First-principles data

Crystal & Space group & Theory & Fully spin-polarised energy range at the top of the valence band [eV] & E_CBM(opposite spin) − E_CBM [eV] \\
\hline
Pu(HSO4)2(SO4) & P-1 & r2SCAN+U & 0.04 & 1.05 \\
Yb2CoFeO6 & C2/m & r2SCAN+U & 0.08 & 2.31 \\